Formula & Symmetry & Case & Functional & Remark & Result \\
\hline
Pb4Sn2S2TeSe3 & Amm2 & - & HSE06 hybrid DFT & doubtful: the cells may differ in a second way, such as a distortion that only some of them made, so their differences needn't come from the stated change & calculated VBM–CBM gap 1.16 eV \\
Sr2Ag2PBi & P3m1 & (11-20) slab, 6.9 Å thick & DFT (PBEsol) & - & EA 3.07 eV \\